Calculated properties

We ran r2SCAN on bcc Mo Σ5 (210)[001] symmetrical tilt grain boundary with H impurity (one solute atom per 0.89 nm²) (remark: not checked against measurements) and found that its free-surface segregation energy from an interstitial site in bulk Mo (negative if bound) (solute left where the cleavage finds it) is -1.45 eV.